First-principles data

r2SCAN+rVV10 run on RbTlGeOSeS (space group C2/m) finished: n(Se 4p) per atom summed over filled states = 4.5, centroid of the occupied Se 4p PDOS (E_VBM = 0) = -1.82 eV, n(S 3p) per atom summed over filled states = 4.7, centroid of the occupied S 3p PDOS (E_VBM = 0) = -2.17 eV
r2SCAN meta-GGA run on molybdenum manganese phosphide (MoMn2P) (space group Cmcm, no. 63) finished: n(Mo 4d) per atom summed over filled states = 5.5, band center ε_4d − EF of occupied Mo states = -2.56 eV, n(Mn 3d) per atom summed over filled states = 5.8, band center ε_3d − EF of occupied Mn states = -2.47 eV, n(P 3p) per atom summed over filled states = 3.8, band center ε_3p − EF of occupied P states = -5.46 eV
r2SCAN meta-GGA run on lanthanum palladium aluminum germanide (La3PdAl3Ge2) (space group P-62m, no. 189) finished: n(La 5d) per atom summed over filled states = 2.2, band center ε_5d − EF of occupied La states = -2.37 eV, n(La 4f) per atom summed over filled states = 0.2, band center ε_4f − EF of occupied La states = -1.82 eV, n(Pd 4d) per atom summed over filled states = 9.2, band center ε_4d − EF of occupied Pd states = -3.74 eV
r2SCAN meta-GGA run on intermetallic RhPt6In (space group C2/m, no. 12) finished: n(In 5p) per atom summed over filled states = 2.2, band center ε_5p − EF of occupied In states = -4.65 eV
r2SCAN+rVV10 run on LaIn2Bi3 (space group Cmmm) finished: n(In 5p) per atom summed over filled states = 1.5, n(Bi 6s) per atom summed over filled states = 1.8, band center ε_6s − EF of occupied Bi states = -10.80 eV, n(Bi 6p) per atom summed over filled states = 3.1, band center ε_6p − EF of occupied Bi states = -2.54 eV
r2SCAN meta-GGA run on lead fluorobromide (space group P4/nmm, no. 129) finished: n(Pb 6s) per atom summed over filled states = 1.9, centroid of the occupied Pb 6s PDOS (E_VBM = 0) = -5.90 eV, n(Pb 6p) per atom summed over filled states = 0.9, centroid of the occupied Pb 6p PDOS (E_VBM = 0) = -3.14 eV, n(Br 4p) per atom summed over filled states = 5.4, centroid of the occupied Br 4p PDOS (E_VBM = 0) = -1.24 eV
r2SCAN meta-GGA run on titanium technetium cobalt germanide (TiTcCoGe) (space group F-43m, no. 216) finished: n(Ge 4s) per atom summed over filled states = 1.3, centroid of the occupied Ge 4s PDOS (E_VBM = 0) = -10.36 eV, n(Ge 4p) per atom summed over filled states = 3.0, centroid of the occupied Ge 4p PDOS (E_VBM = 0) = -4.78 eV
r2SCAN meta-GGA run on Ho3NiGe2 (space group Pnma) finished: n(Ho 5d) per atom summed over filled states = 2.1, band center ε_5d − EF of occupied Ho states = -2.24 eV, n(Ni 3d) per atom summed over filled states = 8.9, band center ε_3d − EF of occupied Ni states = -2.07 eV, n(Ge 4s) per atom summed over filled states = 1.3, band center ε_4s − EF of occupied Ge states = -8.69 eV
r2SCAN meta-GGA run on BaCuIrO6 (space group C2) finished: n(Ba 5p) per atom summed over filled states = 5.9, centroid of the occupied Ba 5p PDOS (E_VBM = 0) = -10.91 eV, n(Cu 3d) per atom summed over filled states = 9.0, centroid of the occupied Cu 3d PDOS (E_VBM = 0) = -3.06 eV, n(Ir 5d) per atom summed over filled states = 5.8, centroid of the occupied Ir 5d PDOS (E_VBM = 0) = -5.69 eV
r2SCAN+rVV10 run on C14H10N4O6S (space group P-1, no. 2) finished: n(N 2p) per atom summed over filled states = 2.1, centroid of the occupied N 2p PDOS (E_VBM = 0) = -7.37 eV, n(S 3p) per atom summed over filled states = 3.8, centroid of the occupied S 3p PDOS (E_VBM = 0) = -3.23 eV
r2SCAN meta-GGA run on ordered Pd8Sb0.5P2.5 (space group P-1, no. 2) finished: n(Pd 4d) per atom summed over filled states = 9.2, band center ε_4d − EF of occupied Pd states = -3.23 eV, n(Sb 5s) per atom summed over filled states = 1.5, band center ε_5s − EF of occupied Sb states = -10.51 eV, n(Sb 5p) per atom summed over filled states = 3.3, band center ε_5p − EF of occupied Sb states = -4.74 eV
r2SCAN+rVV10 run on rubidium platinum hydride (Rb2PtH2) (space group R-3m, no. 166) finished: n(Rb 4p) per atom summed over filled states = 6.0, centroid of the occupied Rb 4p PDOS (E_VBM = 0) = -10.56 eV, n(Pt 5d) per atom summed over filled states = 9.5, centroid of the occupied Pt 5d PDOS (E_VBM = 0) = -0.27 eV, n(H 1s) per atom summed over filled states = 1.4, centroid of the occupied H 1s PDOS (E_VBM = 0) = -2.51 eV
r2SCAN+rVV10 run on Cl2 Te2 Th1 (space group C2/m, no. 12) finished: n(Th 6d) per atom summed over filled states = 2.3, n(Th 5f) per atom summed over filled states = 0.6, band center ε_5f − EF of occupied Th states = -2.74 eV, n(Te 5s) per atom summed over filled states = 1.8, band center ε_5s − EF of occupied Te states = -10.88 eV, n(Te 5p) per atom summed over filled states = 4.2
r2SCAN+rVV10 run on C20H14ClN (space group P-1, no. 2) finished: n(C 2p) per atom summed over filled states = 2.8, centroid of the occupied C 2p PDOS (E_VBM = 0) = -4.64 eV, n(H 1s) per atom summed over filled states = 0.7, centroid of the occupied H 1s PDOS (E_VBM = 0) = -5.48 eV, n(N 2p) per atom summed over filled states = 3.5, centroid of the occupied N 2p PDOS (E_VBM = 0) = -3.17 eV
r2SCAN meta-GGA run on intermetallic CaScPd6 (space group P4/mmm, no. 123) finished: n(Sc 3d) per atom summed over filled states = 1.7, band center ε_3d − EF of occupied Sc states = -2.69 eV, n(Pd 4d) per atom summed over filled states = 9.4, band center ε_4d − EF of occupied Pd states = -2.50 eV
r2SCAN meta-GGA run on iron zinc germanide (Fe4ZnGe) (space group C2/m, no. 12) finished: n(Fe 3d) per atom summed over filled states = 6.8, band center ε_3d − EF of occupied Fe states = -2.56 eV, n(Zn 3d) per atom summed over filled states = 9.9, band center ε_3d − EF of occupied Zn states = -7.78 eV, n(Ge 4s) per atom summed over filled states = 1.5, band center ε_4s − EF of occupied Ge states = -9.95 eV
r2SCAN meta-GGA run on intermetallic Ce2RuAl (space group P6_3cm, no. 185) finished: n(Ce 5d) per atom summed over filled states = 2.5, band center ε_5d − EF of occupied Ce states = -2.04 eV, n(Ce 4f) per atom summed over filled states = 1.1, band center ε_4f − EF of occupied Ce states = -0.87 eV, n(Ru 4d) per atom summed over filled states = 7.2, band center ε_4d − EF of occupied Ru states = -2.48 eV
r2SCAN meta-GGA run on yttrium cobalt phosphide (YCo5P2) (space group Immm, no. 71) finished: n(Y 4d) per atom summed over filled states = 2.3, band center ε_4d − EF of occupied Y states = -2.93 eV, n(Co 3d) per atom summed over filled states = 7.9, band center ε_3d − EF of occupied Co states = -2.09 eV, n(P 3p) per atom summed over filled states = 3.7, band center ε_3p − EF of occupied P states = -5.41 eV
r2SCAN meta-GGA run on Sr2GaSnS5 (space group Cmc21) finished: n(S 3p) per atom summed over filled states = 4.9, band center ε_3p − EF of occupied S states = -3.16 eV
r2SCAN meta-GGA run on palladium tin antimonide (Pd3Sn2Sb) (space group Cmcm, no. 63) finished: n(Sb 5s) per atom summed over filled states = 1.6, band center ε_5s − EF of occupied Sb states = -9.69 eV, n(Sb 5p) per atom summed over filled states = 3.3, band center ε_5p − EF of occupied Sb states = -3.53 eV
r2SCAN meta-GGA run on intermetallic CaY4Zn5 (space group P4/mmm, no. 123) finished: n(Y 4d) per atom summed over filled states = 2.6, band center ε_4d − EF of occupied Y states = -1.72 eV, n(Zn 3d) per atom summed over filled states = 9.9, band center ε_3d − EF of occupied Zn states = -7.18 eV
r2SCAN+rVV10 run on MgIn2Te4 (space group P-42m) finished: n(In 5s) per atom summed over filled states = 1.1, centroid of the occupied In 5s PDOS (E_VBM = 0) = -5.69 eV, n(In 5p) per atom summed over filled states = 1.7, n(Te 5s) per atom summed over filled states = 1.8, centroid of the occupied Te 5s PDOS (E_VBM = 0) = -10.47 eV, n(Te 5p) per atom summed over filled states = 4.6
r2SCAN meta-GGA run on zirconium titanium zinc carbide (ZrTi2ZnC) (space group P4/mmm, no. 123) finished: n(Zr 4d) per atom summed over filled states = 3.3, band center ε_4d − EF of occupied Zr states = -2.23 eV, n(Ti 3d) per atom summed over filled states = 2.9, band center ε_3d − EF of occupied Ti states = -1.88 eV, n(Zn 3d) per atom summed over filled states = 9.9, band center ε_3d − EF of occupied Zn states = -6.88 eV
r2SCAN meta-GGA run on Hf4MoIr3 (space group I4/mmm) finished: n(Hf 5d) per atom summed over filled states = 2.9, band center ε_5d − EF of occupied Hf states = -3.28 eV, n(Mo 4d) per atom summed over filled states = 5.6, band center ε_4d − EF of occupied Mo states = -1.90 eV, n(Ir 5d) per atom summed over filled states = 7.9, band center ε_5d − EF of occupied Ir states = -3.70 eV
r2SCAN meta-GGA run on vanadium germanide (V3Ge) (space group P4/mmm, no. 123) finished: n(V 3d) per atom summed over filled states = 4.0, band center ε_3d − EF of occupied V states = -1.73 eV, n(Ge 4s) per atom summed over filled states = 1.3, band center ε_4s − EF of occupied Ge states = -9.90 eV, n(Ge 4p) per atom summed over filled states = 3.2, band center ε_4p − EF of occupied Ge states = -3.94 eV
r2SCAN meta-GGA run on barium zinc americium oxide (BaZnAm2O5) (space group I4/mcm, no. 140) finished: n(Am 5f) per atom summed over filled states = 6.2, centroid of the occupied Am 5f PDOS (E_VBM = 0) = -0.93 eV, n(O 2p) per atom summed over filled states = 5.0, centroid of the occupied O 2p PDOS (E_VBM = 0) = -3.67 eV
r2SCAN meta-GGA run on strontium gallium titanium oxide (Sr3Ga10TiO20) (space group C2/m, no. 12) finished: n(Ga 4s) per atom summed over filled states = 0.5, centroid of the occupied Ga 4s PDOS (E_VBM = 0) = -5.45 eV, n(Ga 4p) per atom summed over filled states = 0.8, centroid of the occupied Ga 4p PDOS (E_VBM = 0) = -3.20 eV, n(Ti 3d) per atom summed over filled states = 1.9, centroid of the occupied Ti 3d PDOS (E_VBM = 0) = -3.01 eV
r2SCAN+rVV10 run on C20H14CuO10 (space group P-1, no. 2) finished: n(Cu 3d) per atom summed over filled states = 9.2, centroid of the occupied Cu 3d PDOS (E_VBM = 0) = -1.96 eV, n(H 1s) per atom summed over filled states = 0.6, centroid of the occupied H 1s PDOS (E_VBM = 0) = -6.52 eV, n(C 2p) per atom summed over filled states = 2.5, centroid of the occupied C 2p PDOS (E_VBM = 0) = -5.49 eV
r2SCAN meta-GGA run on intermetallic Zr2PdZn3 (space group Fmmm, no. 69) finished: n(Zr 4d) per atom summed over filled states = 3.5, band center ε_4d − EF of occupied Zr states = -2.07 eV, n(Pd 4d) per atom summed over filled states = 9.3, band center ε_4d − EF of occupied Pd states = -3.52 eV, n(Zn 3d) per atom summed over filled states = 9.9, band center ε_3d − EF of occupied Zn states = -7.49 eV
r2SCAN meta-GGA run on intermetallic LaAu2Sn2 (space group P2_1/m, no. 11) finished: n(Sn 5s) per atom summed over filled states = 1.5, band center ε_5s − EF of occupied Sn states = -7.62 eV, n(Sn 5p) per atom summed over filled states = 2.9, band center ε_5p − EF of occupied Sn states = -3.26 eV
r2SCAN meta-GGA run on intermetallic HfRhPdSn (space group F-43m, no. 216) finished: n(Sn 5s) per atom summed over filled states = 1.3, band center ε_5s − EF of occupied Sn states = -8.74 eV, n(Sn 5p) per atom summed over filled states = 2.9, band center ε_5p − EF of occupied Sn states = -3.97 eV
r2SCAN+rVV10 run on sodium gold thorium selenide (NaAuThSe3) (space group Cmcm, no. 63) finished: n(Au 5d) per atom summed over filled states = 9.6, centroid of the occupied Au 5d PDOS (E_VBM = 0) = -3.83 eV, n(Th 6d) per atom summed over filled states = 2.4, n(Th 5f) per atom summed over filled states = 0.6, centroid of the occupied Th 5f PDOS (E_VBM = 0) = -1.33 eV, n(Se 4p) per atom summed over filled states = 4.6